First-principles data

Q: What does LDA give for the SiGe (0001) surface (R-3m) (12.9 Å slab, dangling bonds saturated with H)?
A: The CBM depth below vacuum is 3.86 eV.

Q: What does PBE give for the wurtzite aluminum monophosphide (10-10) surface (P63mc) (6.7-Å-thick slab)?
A: The CBM depth below vacuum is 3.90 eV.

Task: estimate the HSE06@PBE result for the MgCd2ZnS4 (11-20) surface (P3m1) (4.0-Å-thick slab).
Answer: CBM depth below vacuum 3.25 eV

Q: What does PBE give for the BaAg2SnSe4 (010) surface (I222) (3.9-Å-thick slab)?
A: The CBM depth below vacuum is 3.90 eV.

Q: What does PBEsol give for the α-zinc diphosphide (001) surface (P43212) (4.6-Å-thick slab)?
A: The CBM depth below vacuum is 3.56 eV.

Q: What does vdW-DF-C09 give for the 4H-germanium (0001) surface (13.1 Å slab, dangling bonds saturated with H)?
A: The CBM depth below vacuum is 4.02 eV.

Q: What does PW91 give for the CsO3Cl (100) surface (Pmn21) (13.1-Å-thick slab)?
A: The CBM depth below vacuum is 0.73 eV.

Q: What does PBEsol give for a (110)-oriented slab of indium monophosphide (InP) (t ≈ 8 Å, outermost P atoms replaced with N)?
A: The CBM depth below vacuum is 4.66 eV.

Task: estimate the PBE+D3(BJ) result for a two-dimensional crystal of 3R-molybdenum(IV) selenide (R3m) (3-layer stack) (remark: doubtful).
Answer: CBM depth below vacuum 4.09 eV

Task: estimate the PBEsol result for a (110)-oriented surface of titanium orthosilicate (TiSiO4) (Imm2) (14.6-Å-thick slab).
Answer: CBM depth below vacuum 5.47 eV

Task: estimate the optB88-vdW result for a sheet of W2MoS6 (Cm) (2 layers) (remark: doubtful).
Answer: CBM depth below vacuum 4.14 eV

Q: What does PBE give for the elpasolite Cs2KScCl6 (110) surface (7.8-Å-thick slab)?
A: The CBM depth below vacuum is 2.38 eV.

Task: estimate the r2SCAN result for the Al2PAs (11-20) surface (R3m) (7.9-Å-thick slab).
Answer: CBM depth below vacuum 4.29 eV

Q: What does HSE06@PBE give for a two-dimensional crystal of AsSbI6 (R3) (2-layer stack)?
A: The CBM depth below vacuum is 3.73 eV.

Task: estimate the HSE06@PBE result for a two-dimensional crystal of Pb2Sn2SO3.
Answer: CBM depth below vacuum 2.33 eV

Task: estimate the PBEsol result for the (010) surface of InGaN2 (Cm) (5.0 Å film).
Answer: CBM depth below vacuum 4.76 eV

Task: estimate the PBEsol result for a (010)-oriented surface of lithium gallium disulfide (LiGaS2) (Pna21) (7.9-Å-thick slab).
Answer: CBM depth below vacuum 3.48 eV

Q: What does PBE0@PBE give for the SrMg2N2 (11-20) surface (P-3m1) (3.6-Å-thick slab)?
A: The CBM depth below vacuum is 2.13 eV.

Q: What does PBE give for a (100)-oriented surface of hafnium titanate (HfTiO4) (C2/m) (10.1-Å-thick slab)?
A: The CBM depth below vacuum is 3.65 eV.

Q: What does PBE give for a two-dimensional crystal of molybdic anhydride-II (2-layer stack)?
A: The CBM depth below vacuum is 6.79 eV.
Experiment gives MoO3 (Pnma) an electron affinity of 6.4 eV.

Task: estimate the LDA result for the GaAlPSb (11-20) surface (P3m1) (6.1-Å-thick slab).
Answer: CBM depth below vacuum 4.88 eV

Q: What does HSE06@PBE give for the K2PtC2 (11-20) surface (P-3m1) (10.2-Å-thick slab)?
A: The CBM depth below vacuum is 1.52 eV.

Task: estimate the PBEsol+D3 result for a (010)-oriented surface of gallium sesquitelluride (Ga2Te3) (Cc) (12.9-Å-thick slab).
Answer: CBM depth below vacuum 4.38 eV

Q: What does r2SCAN give for the InGa2Sb3 (100) surface (I-4m2) (4.4-Å-thick slab)?
A: The CBM depth below vacuum is 3.99 eV.

Task: estimate the HSE06 result for a two-dimensional crystal of boron nitride (BN) (P-6m2) (3-layer stack).
Answer: CBM depth below vacuum 0.84 eV
Measurements on BN (cubic, F-43m) find an electron affinity of -0.3 eV.

Q: What does r2SCAN give for the (110) surface of antifluorite K2O (Fm-3m) (4.5 Å film)?
A: The CBM depth below vacuum is 1.06 eV.

Q: What does HSE06@PBE give for a (110)-oriented slab of mercury(II) telluride (HgTe) (t ≈ 7 Å, outermost Te atoms replaced with Se)?
A: The CBM depth below vacuum is 4.81 eV.

Task: estimate the PBE+D3 result for the (010) surface of orthorhombic MgGeN2 (Pna21) (6.6 Å film).
Answer: CBM depth below vacuum 3.14 eV

Q: What does rSCAN give for a two-dimensional crystal of MoSeTe (Pm) (2-layer stack) (remark: doubtful)?
A: The CBM depth below vacuum is 3.99 eV.

Task: estimate the PBE+D3(BJ) result for a two-dimensional crystal of ZrSn2S6 (C2/m) (2-layer stack).
Answer: CBM depth below vacuum 5.66 eV

Q: What does PBE0@PBE give for the MgZnO2 (10-10) surface (R-3m) (3.5-Å-thick slab)?
A: The CBM depth below vacuum is 3.32 eV.

Q: What does LDA give for a two-dimensional crystal of Pt3SeS5 (R3) (1L) (remark: doubtful)?
A: The CBM depth below vacuum is 4.89 eV.